First-principles data

HISS run on an O vacancy with added 2 F near the interface of monoclinic HfO2(001) on amorphous SiO2, 1.5 Å into the monoclinic HfO2 from interface 1 (remark: one site in one model; one charge is only metastable; the same calculation in HSE06 missed its lab check) finished: transition level above valence band of monoclinic HfO2 (-1/-2) = 6.91 eV